formula  space group  system  method  remark  result
Cu₂O₆SnTi  R3  -  DFT (PBEsol)  -  mean atomic volume 10.7 A^3/atom
GaIn2BN4  Cm  at 2 GPa  DFT (PBE)  -  calculated energy band gap 0.38 eV
TiTaS2Te2  -  sheet  DFT-LDA  -  D(E) averaged from about 0.2 eV below to about 0.2 eV above E_F 0.600 states/eV per atom
face-centered cubic copper  -  -  RPBE  doubtful: it includes the strain energy of another functional's geometry  energy relative to bcc -36.75 meV per atom
AsBi₃O₇  P1̄  (001) biaxial strain, ε = +0.5%  DFT-LDA  -  calculated minimum direct energy gap 2.070 eV
PtRu₂Ta  Fm3̄m  -  DFT (PBE)  -  D_calc 15.56 g/cm³; average nearest-neighbor distance ⟨d_NN⟩ 2.716 Å; unit-cell parameter a 6.273 Å; mean Pt-site bond distance (CN = 8) 2.716 Å
ordered Ga₀.₅Al₀.₅As₀.₂₅P₀.₇₅  Fmm2  uniaxial strain ε = +1% along [010]  PBE+D4  -  harmonic average of the effective mass of holes over crystal directions 0.254 m0; ΔE vs. the undeformed cell 0.770 meV per atom; uniaxial stress (+ tensile, − compressive) 1.238 GPa
BiNaO₆Zr₂  P4/mmm  same cell size and shape as NaBiTi₂O₆  DFT (PBEsol)  -  average nearest-neighbor distance ⟨d_NN⟩ 2.075 Å; mean Zr-site bond distance (CN = 6) 1.947 Å